DFT results

crystal  symmetry  theory  mean phonon frequency (Sr) [cm-1]  mean phonon frequency (B) [cm-1]  mean phonon frequency (P) [cm-1]  mean phonon frequency (O) [cm-1]
SrBPO5  P3121  DFT-r2SCAN  128  837  650  538